Compound & Symmetry & Case & Theory & Remark & Surface energy [J/m²] \\
\hline
Hf$_{4}$Zr$_{2}$Mo$_{2}$ON & I4/mmm & (211) surface & r²SCAN & - & 2.32 \\
Ba6Mg23Si & Fm-3m & (100) surface, another cut & r²SCAN & - & 0.63 \\
NaLiGa$_{6}$Sn$_{2}$P$_{8}$ & P3m1 & (0001) surface & r²SCAN+rVV10 & may be polar & 0.83 \\
double perovskite Sr$_{2}$ScSbO$_{6}$ & P2$_{1}$/c & (110) surface & r²SCAN & - & 1.33 \\
Nb$_{3}$W & P4/mmm & (103) surface & r²SCAN & - & 2.75 \\
LiY$_{2}$Mg$_{2}$AlB$_{12}$ & Pmc2$_{1}$ & (101) surface & r²SCAN & - & 2.11 \\
In$_{3}$SiS$_{4}$ & I$\bar{4}$3m & (211) surface & r²SCAN & perhaps lowered by a distortion & 0.08 \\
TaZn$_{3}$ & Pm$\bar{3}$m & (111) surface & r²SCAN & - & 2.18 \\
B1 indium nitride & - & (210) surface & r²SCAN & - & 1.36 \\
AgHgCdInS$_{4}$ & I$\bar{4}$ & (110) surface & r²SCAN+rVV10 & may be polar & 0.58 \\
HfSnO$_{4}$ & Cmmm & (100) surface & r²SCAN & - & 1.22 \\
Ti$_{3}$Mo$_{4}$C$_{7}$ & R$\bar{3}$m & (01$\bar{1}$8) surface & r²SCAN & - & 2.87 \\
LiSrSb & Pnma & (102) surface & r²SCAN+rVV10 & - & 0.76 \\
K$_{4}$In$_{4}$Ge$_{19}$ & P$\bar{4}$3n & (310) surface & r²SCAN & may be polar & 0.69 \\
Cs$_{2}$SnCl$_{4}$ & I4/mmm & (211) surface & r²SCAN+rVV10 & - & 0.16 \\
Ir2B & P63/mmc & (20-21) surface & r²SCAN & - & 2.13 \\
ZrWCo & Imma & (010) surface & r²SCAN & - & 2.68 \\
TiP2O7 & P21/c & (12-1) surface & r²SCAN+rVV10 & - & 0.95 \\
Ag$_{2}$Ti$_{2}$VO$_{6}$(PO$_{4}$) & Pna2$_{1}$ & (100) surface & r²SCAN+rVV10 & - & 0.88 \\
Ba$_{2}$HgGe & Fm$\bar{3}$m & (331) surface & r²SCAN & - & 0.51 \\
Cu2Mg2Hg3CdGa2Te10 & C2 & (150) surface & r²SCAN & - & 0.29 \\
Ca$_{4}$Zn$_{2}$Te$_{3}$ & P$\bar{3}$m1 & (01$\bar{1}$2) surface & r²SCAN+rVV10 & - & 0.61 \\
W$_{5}$B$_{4}$C$_{3}$ & R3m & (10$\bar{1}$4) surface & r²SCAN & - & 3.04 \\
ordered Si$_{3}$Sb$_{1.5}$As$_{0.5}$ & R3m & (11$\bar{2}$0) surface & r²SCAN+rVV10 & - & 0.99 \\